We ran HSE06 ΔSCF on r2SCAN+rVV10 geometries on a C atom (in C4H11HfO3; bonded to 2 H, O and C; one of 2 alike) of the adsorbed product of the step O-Hf(OEt)3* + H2O → O-Hf(OH)(OEt)2* + EtOH (earlier: Hf(OEt)4 monomer binds at O-H and loses OEt as EtOH) on α-cristobalite SiO2(101) with 4.9 single silanols per nm² (coverage 0.61 per nm²) (remark: not checked against measurements; the product may have lower forms) and found that its core-level C 1s binding-energy shift (relative to C bonded to 2 H, O and C in gaseous Hf(OEt)4) is -0.05 eV.